Simulation summary

PdPt₂Si (space group Fmmm) | LAK (remark: doubtful: it includes the strain energy of another functional's geometry) | formation energy per atom: -0.44 eV atom⁻¹
TaSnS₃Se (space group P3m1) | LDA | formation energy per atom: -0.73 eV atom⁻¹